DFT results

gaseous AlCl2(hmds), name: (bis(trimethylsilyl)amido)dichloroaluminium by ωB97M-V//ωB97X-D3(BJ) => ΔE$_{relax}$ (cation, neutral geometry → cation geometry) -0.57 eV
zinc monoxide (ZnO), complex formed by an Ag dopant on a Zn site and a missing O atom, charge +2, spin 1/2, about Cs symmetry, nucleus: Ag with 3 O at 2.04 to 2.13 Å, part of the defect and with the most spin by HSE06 => spin-up minus spin-down electron count in the atom's Voronoi cell 0.401 electrons, s-projected spin magnetization within the atom's PAW sphere -0.004 electrons, p-projected spin magnetization within the atom's PAW sphere 0.005 electrons, d contribution to the site's PAW-sphere spin magnetisation 0.392 electrons
gallium mononitride (GaN), complex formed by a Mg dopant on a Ga site and a Li interstitial, energetically preferred configuration in each charge state by HSE06 (remark: not checked against measurements) => hydrostatic strain-induced shift in formation energy for charge state q = 0 at ΔV/V = -1.5% 125 meV, hydrostatic strain-induced shift in formation energy for charge state q = 0 at ΔV/V = +1.5% -124 meV, change in defect formation energy at -2% biaxial strain in the (001) plane for charge state 0 299 meV, change in defect formation energy at +2% biaxial strain in the (001) plane for charge state 0 -302 meV, change in defect formation energy at -1% strain under uniaxial stress along [100] for charge state 0, most favorable orientation 41 meV, change in defect formation energy at +1% strain under uniaxial stress along [100] for charge state 0, most favorable orientation -57 meV
tetragonal ordered Mg$_{0.5}$Zn$_{0.5}$Se [No. 115], Li dopant on a Zn site, alloy with ordered site occupancies by DD-RSH-CAM => minimum Li–Se interatomic distance in charge state +1 2.37 Å, displacement of Li from the lattice site in charge state +1 0.57 Å, minimum Li–Se interatomic distance in charge state -1 2.49 Å, displacement of Li from the lattice site in charge state -1 0.01 Å
orthorhombic dinickel silicide (Ni$_2$Si) [No. 62], Zr dopant on a Si site, rich limits from the elemental reference phases or the onset of spontaneous vacancy formation, neglecting secondary compound phases by PBEsol on r2SCAN geometries (remark: not checked against measurements) => solution energy of Zr under Ni-rich conditions, relative to bulk Zr -0.47 eV, solution energy of Zr under Si-rich conditions, relative to bulk Zr 1.40 eV
a shorted capacitor of polar (Pca21) Hf0.5Zr0.5O2 (001) between Si-ended CoSi2(001) electrodes, 8 cation planes thick, ordered alloy, fluorite-type CoSi2 strained to fit the film, abrupt single-domain model, polarization counted from cubic fluorite, with 1/2 H added for each outermost cation at its top interface, polarized away from the top interface by PBEsol on r2SCAN+rVV10 geometries (remark: not checked against measurements; the electrode is strained by up to 5.1%) => through-thickness electric field in the film (positive along P, negative against it) 0.9 MV/cm
cubic ordered In$_{0.25}$Al$_{0.75}$P [No. 215], Bi dopant on a P site, alloy with ordered site occupancies by DD-RSH-CAM => minimum Bi–Al interatomic distance in charge state +1 2.67 Å, displacement of Bi from the lattice site in charge state +1 0.08 Å, minimum Bi–Al interatomic distance in charge state 0 2.63 Å, displacement of Bi from the lattice site in charge state 0 0.02 Å
amorphous HfO2 with 6.7 OH per nm², surface Hf atom (bonded to 6 O, and to N of the adsorbate; 3.0 Å below the adsorbate-free surface's top heavy atom) beside the adsorbed product of the step O-H* + ZrCp(NMe2)3 → O-Zr(C5H5)(NMe2)2* + HNMe2, coverage 0.84 per nm² by r2SCAN on r2SCAN+rVV10 geometries (remark: one small patch, and a learned potential made the glass; the product may have lower forms) => ground-state partial charge on Hf from Bader analysis 2.67 e, Bader charge of Hf with the core hole (hole charge included) 2.78 e
Ga-Zn-O in the amorphous phase (Ga:Zn at. ratio 2:1), O atom (bonded to 2 Ga and 1 Zn; 2.98 Å from the defect) at an O vacancy holding one H (charge +1; as H on metal; the missing O was bonded to 3 Ga; nearest metals Ga at 1.6 Å, Ga at 2.2 Å, Ga at 2.7 Å, Zn at 3.2 Å and Ga at 3.5 Å) by r2SCAN (remark: not checked against measurements; a learned potential made the glass; without the cell's charged background, about 0.2 eV higher per unit of positive charge; with the core hole its sign may differ) => initial-state O 1s core-level binding energy shift relative to the O average in the defect-free film -0.07 eV, change in the atom's initial-state O 1s binding energy on introducing the defect 0.07 eV
Ga-Zn-O in the amorphous phase (Ga:Zn at. ratio 1:2), O atom (bonded to 1 Ga and 3 Zn at 1.91 to 2.12 Å), quenched structure 7, no defects by r2SCAN with semicore states (remark: such values missed their lab check; a learned potential made the glass) => C_Q(¹⁷O) -3.55 MHz
β-gallia, C interstitial, charge +1, spin 1/2, about C1 symmetry, nucleus: Ga with 6 O at 1.92 to 2.07 Å, 2.68 Å from the atom with the most spin by HSE06 (remark: this charge is never the stable one; the isotropic part lacks core polarization) => smallest-magnitude principal value of the ⁶⁹Ga hyperfine tensor 190 MHz, intermediate-magnitude principal value of the ⁶⁹Ga hyperfine tensor 190 MHz, ⁶⁹Ga principal hyperfine coupling constant (largest in magnitude) 207 MHz
orthorhombic nickel monosilicide (NiSi) [No. 62], random distribution of Sn on the Si sublattice, 24% of Si sites, equivalent to 12.0 per 100 total lattice sites by PBEsol => typical spacing from one tin atom to the closest other tin atom 3.18 Å, typical d$_{NN}$(Sn→Si) 2.86 Å, typical d$_{NN}$(Sn→Ni) 2.46 Å, typical spacing from one silicon atom to the closest other silicon atom 2.71 Å, typical d$_{NN}$(Si→Ni) 2.28 Å, typical spacing from one nickel atom to the closest other nickel atom 2.60 Å